Calculated properties

At the r2SCAN+rVV10 level, the (11-20) surface of Ra$_3$ScPo$_2$S$_3$ [P6$_3$/mcm, #193] shows a surface energy per unit area of 0.6 J/m2.